| formula | symmetry | case | method | remark | formation energy [eV] |
|---|---|---|---|---|---|
| TaRhCu4 | F-43m | neutral Cu-on-Ta antisite, 24-atom cell, from the pure elements | N12 | doubtful: it includes the strain energy of another functional's geometry | 1.43 |
| Ga7AlTeSe7 | P3m1 | neutral Se vacancy (site 6 of 7), 48-atom cell, from the pure elements | HSE06+D3(BJ) | doubtful: it includes the strain energy of another functional's geometry | 3.55 |
| SnAg3Se3 | R-3, No. 148 | neutral antisite Ag on the Sn sublattice (Ag_{Sn}), 28-atom cell, from the pure elements | SevenNet-0 (machine-learned potential) | - | 1.39 |
| HgC4N2H4Br2 | C2/m, No. 12 | neutral antisite C on the N sublattice (C_{N}), 26-atom cell, from the pure elements | SevenNet-l3i5+D3(BJ) (machine-learned potential) | - | 1.28 |
| Ir5Ge7 | I4mm, No. 107 | neutral antisite Ir on the Ge sublattice (Ir_{Ge}) (5-fold site), 36-atom cell, Ge-rich | SG4 | doubtful: it includes the strain energy of another functional's geometry | 4.30 |
| ordered Mg0.2Hg0.8Te | Cm, No. 8 | neutral Mg self-interstitial (Mg_{i}), 30-atom cell, from the pure elements | vdW-DF-C09 | doubtful: it includes the strain energy of another functional's geometry | 0.29 |
| ordered Mg0.5Zn0.5O | P-42_1m, No. 113 | neutral antisite Zn on the Mg sublattice (Zn_{Mg}) (site 2 of 2), 32-atom cell, from the pure elements | LDA | doubtful: it includes the strain energy of another functional's geometry | 2.09 |
| Ga4ZnBa2Ge3 | P-4m2, No. 115 | neutral vacant Ba site (Va_{Ba}), 30-atom cell, from the pure elements | r²SCAN+SOC | doubtful: it includes the strain energy of another functional's geometry | 3.06 |